Simulation summary

PBEsol+D3 predicts that SnGe$_2$SiO$_8$ (C2/m) (+1% (001) biaxial strain, out-of-plane dimension fixed) has an electron effective mass of 0.24 m_0.